First-principles data

| compound | case | functional | remark | Et − Ev (+2/+1), 4H-SiC [eV] | Et − Ev (+1/0), 4H-SiC [eV] | Et − Ev (0/-2), 4H-SiC [eV] |
|---|---|---|---|---|---|---|
| Si vacancy near the SiO2/4H-SiC(0001) and (000-1) interfaces | 5.8 Å from interface 1 toward the 4H-SiC bulk, Si face (0001) of 4H-SiC in contact with SiO2, C-coordinated site, CN = 4 | HISS | one site in one model; the defect moves or rebonds away from this site; the same calculation in HSE06 missed its lab check | 1.52 | 2.27 | 2.69 |